Simulation summary

Crystal; Case; Theory; Remark; Result
the aqueous cleavage of the Si-N bond of Si(NH2)2(OH)-NHSiH3 (a cluster model of silicon nitride) by H2SO4; 3 further explicit waters, etchant at 1 mol/L, its parts already together, associative path; r²SCAN-D4/SMD//B3LYP-D4; this method missed its lab check; "G_rel of the 3rd intermediate (adduct, T = 25 °C, zero at isolated reactants) -90.9 kJ mol⁻¹; free energy ΔG of the fourth reaction intermediate referenced to infinitely separated reactants (adduct, 25 °C) -77.9 kJ mol⁻¹; Gibbs energy of the fifth transition state relative to the separated reactants (Si-O forms, 25 °C) -50.2 kJ/mol; Gibbs free energy of the fifth intermediate (adduct) relative to the separated reactants at 25 °C -100.4 kJ mol⁻¹; free-energy change at 25 °C on going from the separated reactants to the sixth transition state (cleavage of the Si-N bond) -79.5 kJ mol⁻¹; Gibbs free energy of the product complex relative to the separated reactants at 25 °C -114.9 kJ mol⁻¹"
the aqueous cleavage of the Ge-Si bond of Ge(SiH3)F2-SiH3 (a cluster model of SiGe) by HF2⁻; 3 further explicit waters, etchant at 1 mol/L, associative path; ωB97M-V/C-PCM//B3LYP-D4; this method missed its lab check; "G_rel of the 3rd intermediate (adduct, T = 25 °C, zero at isolated reactants) 72.4 kJ mol⁻¹; ΔG_TS4 relative to the sum of the isolated reactants (Ge-Si scission, T = 25 °C) 149.1 kJ mol⁻¹; Gibbs energy of the fourth intermediate relative to the separated reactants (with the bond broken and a new group on the center, 25 °C) 139.2 kJ/mol; Gibbs free energy of the product complex relative to the separated reactants at 25 °C -32.3 kJ mol⁻¹"
Si–O bond cleavage in the silicon oxynitride cluster model Si(NH₂)₂(OH)-OSiH₃ by HF in aqueous solution; 3 additional explicit H₂O, etchant at 1 mol L⁻¹, associative reaction path; PBE0-D3(BJ)/SMD//B3LYP-D4; this method missed its lab check; "G_rel of the 3rd intermediate (adduct, T = 25 °C, zero at isolated reactants) -49.9 kJ mol⁻¹; free energy ΔG at 25 °C of transition state 4 (formation of the Si-F bond) relative to the free reactants -12.1 kJ mol⁻¹; free energy ΔG of the fourth reaction intermediate referenced to infinitely separated reactants (adduct, 25 °C) -62.5 kJ mol⁻¹; ΔG of TS5 (Si–O cleavage) vs. separated reactants at 25 °C 4.3 kJ mol⁻¹; Gibbs free energy of the product complex relative to the separated reactants at 25 °C -41.8 kJ mol⁻¹"
the aqueous cleavage of the Si-N bond of Si(NH2)F2-NHSiH3 (a cluster model of silicon nitride) by F⁻; 3 further explicit waters, etchant at 1 mol/L, associative path; DLPNO-CCSD(T)/CBS//B3LYP-D4 plus ωB97M-V/SMD solvation; this method missed its lab check; "G_rel of the 3rd intermediate (adduct, T = 25 °C, zero at isolated reactants) -11.6 kJ mol⁻¹; free energy ΔG at 25 °C of transition state 4 (formation of the Si-F bond) relative to the free reactants 24.9 kJ mol⁻¹; free energy ΔG of the fourth reaction intermediate referenced to infinitely separated reactants (adduct, 25 °C) -11.6 kJ mol⁻¹; Gibbs free energy of the fifth intermediate (adduct) relative to the separated reactants at 25 °C 12.5 kJ mol⁻¹; Gibbs energy of the sixth transition state relative to the separated reactants (H transfer, 25 °C) 22.6 kJ/mol; relative free energy ΔG of the adduct intermediate Int6 at 25 °C with the separated reactants taken as zero 19.0 kJ mol⁻¹"